DFT results

DFT (r2SCAN) predicts that a (110) slab of C15 Ir₂Zr (outermost layer Ir, subsurface ZrIr and, on the other side, outermost layer ZrIr, subsurface Ir) has a mean surface energy γ of 2.16 J/m2 and a mean surface stress (fxx + fyy)/2 (tension positive) of 1.3 N/m.

DFT (r2SCAN) gives a (001) slab of Al₂Fe₃Si₄ [No. 63] (outermost layer Si, subsurface Si and, on the other side, outermost layer Al, subsurface Fe) a mean surface energy γ of 2.41 J/m2 and a mean surface stress (fxx + fyy)/2 (tension positive) of 2.2 N/m.